Computed values

Q: What does PBEsol+D3(BJ) give for sodium calcium lutetium hydride (NaCaLuH₆) (#174) (+0.8% biaxial strain parallel to (112̄0)) (remark: doubtful)?
A: The average electron effective mass is 1.05 mₑ.

Q: What does HSE06+D3 give for carbon dioxide (CO₂) (#62) (at p = 1 GPa)?
A: The average electron effective mass is 0.74 mₑ.

Task: estimate the r2SCAN+rVV10 result for S₃Se₇Sn₂Zr₃ (#156).
Answer: average electron effective mass 0.47 mₑ

Q: What does PBEsol give for magnesium cadmium zinc sulfide (MgCdZn₄S₆) (#8)?
A: The average electron effective mass is 0.18 mₑ.